Calculated properties

Compound & Case & Functional & Remark & Rising-edge energy at 0.25 Mb in the O K-edge absorption spectrum [eV] & Normalized first moment of the O K-edge XAS spectrum over 528–548 eV [eV] & Location of the 1st of 2 maxima in the O K-edge absorption cross-section [eV] & Energy of the 2nd of 2 peaks in the O K-edge XANES [eV] \\
\hline
amorphous In-Ga-Zn oxide (In:Ga:Zn = 1:3:6) & O atom (of a hydroxyl; neighbours Zn at 2.00 Å (which has 4 O), Zn at 2.12 Å (5 O), Zn at 2.19 Å (5 O); H at 0.990 Å; 0.99 Å from the defect) at interstitial H (charge +1; as a hydroxyl; nearest metals Zn at 2.4 Å, Zn at 2.5 Å, Zn at 2.6 Å, Zn at 2.8 Å and Zn at 2.9 Å), 1 eV broadening, energy scale calibrated to ZnO's measured peak & r2SCAN with a full core hole & such values missed their lab check; a learned potential made the glass; includes a lasting rearrangement of the glass & 533.56 & 539.26 & 535.4 & 537.7 \\
amorphous InGaZnO4 (cooled at 3 K/ps) & O atom (neighbours Ga at 1.82 Å (which has 4 O), Zn at 2.04 Å (4 O), In at 2.14 Å (6 O), Zn at 2.24 Å (4 O)), defect-free, quenched sample 3, 1 eV broadening, energy scale calibrated to ZnO's measured peak & LAK with a full core hole on r2SCAN geometries & such values missed their lab check; a learned potential made the glass & 532.41 & 538.53 & 534.5 & 543.6 \\
amorphous InGaZnO_x (In/Ga/Zn molar ratio 5/1/6) & O atom (neighbours In at 2.14 Å (which has 6 O), In at 2.20 Å (5 O), In at 2.21 Å (6 O)), quenched sample no. 2, free of defects, convolved with a 1 eV broadening function, energies calibrated on the observed peak of ZnO & LAK with a full core hole on r2SCAN geometries & such values missed their lab check; a learned potential made the glass & 531.08 & 538.07 & 532.9 & 537.3 \\
amorphous InGaZnO_x (In/Ga/Zn molar ratio 4/1/1) & O atom (neighbours Zn at 2.08 Å (which has 4 O), In at 2.09 Å (6 O), In at 2.11 Å (5 O), In at 2.21 Å (6 O)), quenched sample no. 3, free of defects, convolved with a 1 eV broadening function, energies calibrated on the observed peak of ZnO & r2SCAN with a full core hole & such values missed their lab check; a learned potential made the glass & 531.94 & 538.43 & 533.5 & 539.4 \\